{"compound": "rock-salt Al0.67Sc0.33N co-doped with 2.08 at.% Mg and 2.08 at.% Si (cation basis)", "system": "fully relaxed, single Al30Sc16SiMgN48 SQS", "method": "DFT (LDA)", "remark": "the same calculation in r2SCAN+rVV10 missed its lab check", "energy relative to the wurtzite phase [meV per formula unit]": 9.1}